Relaxed structures from a DFT study of the reaction AlCl3* → AlCl2* + Cl* on Al-terminated γ-TiAl(110) precovered with 7.3 Br per nm²

They can include metastable forms and reference structures, such as a clean host or a free molecule. Learned potentials proposed many of the starting structures, and made any amorphous part.

A slab (Al48Br10Ti36), relaxed in rev-vdW-DF2 with the first 48 atoms held:
94
Lattice="12.1905 0 0 -4.0635 11.2331 0 0 0 27.5" pbc="T T F"
Al 0 1.404 6
Al 4.064 1.404 6
Al 8.127 1.404 6
Al 0 4.212 6
Al 4.064 4.212 6
Al 8.127 4.212 6
Al 0 7.021 6
Al 4.064 7.021 6
Al 8.127 7.021 6
Al 0 9.829 6
Al 4.064 9.829 6
Al 8.127 9.829 6
Ti 2.032 0 7.404
Ti 6.095 0 7.404
Ti 10.159 0 7.404
Ti 2.032 2.808 7.404
Ti 6.095 2.808 7.404
Ti 10.159 2.808 7.404
Ti -2.032 5.617 7.404
Ti 2.032 5.617 7.404
Ti 6.095 5.617 7.404
Ti -2.032 8.425 7.404
Ti 2.032 8.425 7.404
Ti 6.095 8.425 7.404
Al 0 1.404 8.808
Al 4.064 1.404 8.808
Al 8.127 1.404 8.808
Al 0 4.212 8.808
Al 4.064 4.212 8.808
Al 8.127 4.212 8.808
Al 0 7.021 8.808
Al 4.064 7.021 8.808
Al 8.127 7.021 8.808
Al 0 9.829 8.808
Al 4.064 9.829 8.808
Al 8.127 9.829 8.808
Ti 2.032 0 10.212
Ti 6.095 0 10.212
Ti 10.159 0 10.212
Ti 2.032 2.808 10.212
Ti 6.095 2.808 10.212
Ti 10.159 2.808 10.212
Ti -2.032 5.617 10.212
Ti 2.032 5.617 10.212
Ti 6.095 5.617 10.212
Ti -2.032 8.425 10.212
Ti 2.032 8.425 10.212
Ti 6.095 8.425 10.212
Al 8.131 1.416 11.584
Al 8.139 4.23 11.575
Al 4.065 6.95 11.595
Al 0.006 7.064 11.618
Al 8.106 7.051 11.561
Al 4.071 9.815 11.599
Al 0.005 1.419 11.676
Al 0 4.214 11.662
Al 4.058 4.171 11.694
Al 0.014 9.855 11.729
Al 8.106 9.858 11.655
Al 4.083 1.391 11.75
Ti 10.101 5.755 12.91
Ti 6.046 8.361 12.948
Ti 10.104 0.03 12.98
Ti 10.123 2.852 13.002
Ti 1.996 5.631 12.995
Ti 6.178 5.556 12.953
Ti 2.15 8.384 13.032
Ti -2.106 8.493 13.031
Ti 1.963 0.005 13.102
Ti 2.021 2.777 13.085
Ti 6.226 2.83 13.082
Ti 2.176 11.225 13.086
Al 8.003 7.036 14.24
Al 8.194 1.433 14.346
Al 0.029 7.178 14.346
Al 8.33 4.293 14.425
Al 4.119 7.006 14.356
Al 7.548 9.823 14.528
Al 4.173 9.796 14.554
Al -0.637 4.255 14.707
Al 5.047 1.321 14.982
Al 11.167 1.423 14.984
Al 1.25 9.742 15.133
Br 1.894 4.418 15.213
Br 2.473 1.337 15.271
Br -2.343 9.481 15.439
Al 5.845 3.975 15.565
Br -0.763 6.004 16.529
Br 4.675 5.927 16.595
Br 7.986 4.375 16.915
Br 4.466 9.972 16.901
Br 11.565 1.581 17.263
Br 5.15 2.232 17.297
Br 0.622 9.575 17.355
